Computed values

[r2SCAN molecular dynamics] single-layer MoS₂, recoil ejection of S from the surface, kick 50° from the outward normal at a random open azimuth to the S atom, which has 3 S-Mo bonds to the surface and is outermost, 1.40 nm² cell at 0 K (remark: not checked against measurements): outward kinetic energy left to the S once it has escaped (estimated after a recoil of 12.22 eV) = 0.05 eV, outward kinetic energy left to the S once it has escaped (estimated after a recoil of 12.89 eV) = 0.37 eV, outward kinetic energy left to the S once it has escaped (estimated after a recoil of 13.6 eV) = 0.66 eV